Computed values

Crystal & Method & Remark & Barrier height from the separately adsorbed reactants [eV] \\
\hline
reaction N(CH3)2* + HI* → HN(CH3)2* + I* on W(110) & RPBE//rev-vdW-DF2 & - & 0.38 \\
CH$_3$* + O* -> CH$_2$* + OH* on Rh (111) & r²SCAN+rVV10//rev-vdW-DF2 & the same calculation in rev-vdW-DF2 missed its lab check; the slab's lower magnetic state isn't used & 1.38 \\
the reaction CH2CC* + O* → CHCC* + OH* on Mo(111) & rev-vdW-DF2 & this method missed its lab check & 1.26 \\
c-[C(CHCH)CH(O)CHCHCHCH]* + O* → c-[C(CHC)CH(O)CHCHCHCH]* + OH* on Ru(10-15) & rev-vdW-DF2 & this method missed its lab check & 1.36 \\
adsorbed HF + adsorbed O → adsorbed OH + adsorbed F over Ir(211) & RPBE//rev-vdW-DF2 & - & 0.20 \\
CH$_3$CHCH$_2$* + O* -> CH$_2$CHCH$_2$* + OH* on Cu (111) & optB88-vdW//rev-vdW-DF2 & the same calculation in rev-vdW-DF2 missed its lab check; a lower minimum lies just before the saddle & 0.45 \\